{"compound": "cubic GaAu₃Ca", "space_group": "No. 205", "system": "(110) face, terminated by Ga (out of Ca₂Ga₂) over Au", "method": "r2SCAN", "work function Φ [eV]": 4.21}
{"compound": "CsHSO4", "space_group": "P21/c", "system": "(010) surface, ending in H over half a plane of O, O and CsS", "method": "r2SCAN", "out-of-plane displacement of outer hydrogen atoms (positive away from the slab centre) [Å]": 0.18}